DFT results

| compound | space group | case | theory | E_form of the lowest-energy stoichiometric antisite pair [eV] |
|---|---|---|---|---|
| tetragonal AgHg2AlTe4 | #121 | - | r2SCAN+rVV10 | 0.16 |
| Mn5Fe5Si6 | Amm2 | - | DFT-r2SCAN | -0.19 |
| orthorhombic Y2AlSi2 | #71 | elements: metals | DFT-PBEsol | 1.10 |
| CsCl-type NiSi | - | - | DFT-r2SCAN | 0.68 |
| rhombohedral ScInTe3 | #160 | elements: metals | DFT-r2SCAN | 1.21 |
| Mo2AlC MAX phase | - | - | DFT-r2SCAN | 1.88 |
| hexagonal ordered Mn5Sn1.5Ge1.5 | #189 | - | DFT-r2SCAN | -0.31 |
| monoclinic Ba2Rh2Sn | #15 | - | DFT-r2SCAN | 1.35 |